Simulation summary

1. Y3LiAl3Ge2 [P-62m]: PET-MAD-S 1.6 (machine-learned potential) formation energy -0.67 eV/atom
2. CaPt2GaSi [I4mm]: r²SCAN resistivity times mean free path, ρλ (along c) 17.39 10⁻¹⁶ Ω m²